{"compound": "KCeSe4", "space_group": "P4/nbm, tetragonal", "system": "at T = 300 K", "method": "r²SCAN+rVV10", "v_median of heat carriers along the axis of largest κ [km/s]": 1.6, "median relaxation time τ of the heat carriers in the direction of maximum thermal conductivity [ps]": 7.7}